Simulation summary

r2SCAN ΔSCF on r2SCAN+rVV10 geometries gives a C atom (in C2H6Ga; bonded to 3 H and Ga; one of 2 alike) of the adsorbed product of the step N-H* + GaMe3 → N-GaMe2* + CH4 on TiN(111) with NH adsorbed at 100% of the lattice positions that the next N atoms would occupy (θ = 1.08 nm⁻²) (remark: not checked against measurements; an idealized termination; the product may have lower forms) an initial-state part of the C 1s shift (relative to C bonded to 3 H and Ga in gaseous GaMe3, after adding the adsorbate-free surface's work function) of -0.97 eV.